Computed values

crystal, symmetry, case, functional, result
monoclinic SbTe2Tl, C2/m, -, HSE06 hybrid DFT, calculated E_gap 0.49 eV
Cd5Hg3S4Se4, R3m, "As substituting for Se (site 2 of 4), 1 in 12", r2SCAN meta-GGA, a-axis lattice constant 4.248 Å; cell length c 83.73 Å; average distance from the dopant site to its 4 nearest neighbors 2.562 Å; volumetric strain based on volume per atom -0.233 %